Within ωB97X-D3(BJ), the reactant complex of the gas-phase ligand exchange Ni(tmeda)Cl2 + SiH(CH3)3 → NiH(tmeda)Cl + SiCl(CH3)3 (triplet; tmeda: tetramethylethylenediamine) is found to have a distance between the Ni and Cl atoms whose bond is broken in the reaction of 2.27 Å, a MBO of the Ni–Cl bond that breaks in the reaction of 0.74, a distance between the Si and H atoms whose bond is broken in the reaction of 1.51 Å, a MBO of the Si–H bond that breaks in the reaction of 0.73, a d(Ni–H) for the bond formed by the reaction of 1.91 Å and a Mayer bond order of the new Ni–H bond made by the reaction of 0.19.